RPA@r2SCAN run on trigonal Ga2 Mg1 Pt2 Sc1 (P-3m1) finished: ΔH_f = -0.89 eV per atom
r2SCAN+rVV10 run on TiNi2Al5 (Cm) finished: ΔH_f = -0.36 eV per atom